GGA-PBEsol gives PtGeSe (P213) a directionally averaged hole effective mass (harmonic mean) of 0.262 m0.

sX-LDA predicts that an atomically thin sheet of Pb2Bi2S5 (two layers, turned 180°, S over a deeper S) (remark: doubtful: the run may have ended in a false, metastable or unconverged electronic or spin state) has an electron affinity of 5.6 eV.